Calculated properties

ordered Zr0.5Ti0.5V2 [I-4m2, no. 119] by r²SCAN -> avg. Bader charge (Zr) 1.04 e, avg. Bader charge (Ti) 1.06 e, avg. Bader charge (V) -0.52 e
intermetallic ScCrMn [I212121, no. 24] by r²SCAN -> avg. Bader charge (Sc) 1.41 e, avg. Bader charge (Cr) -0.62 e, avg. Bader charge (Mn) -0.79 e